## BaZn₂GeSi (#107), neutral Zn antisite on the Si site (Zn_Si), vs. pure elements, 25 atoms/cell
TM results
remark: doubtful: it includes the strain energy of another functional's geometry
formation enthalpy: 0.4 eV

## Ti₅Ga₂Sn intermetallic (#69), neutral Sn antisite on the Ti site (Sn_Ti) (site 3 of 3), vs. pure elements, 32 atoms/cell
r²SCAN results
remark: doubtful: it includes the strain energy of another functional's geometry
formation enthalpy: 1.3 eV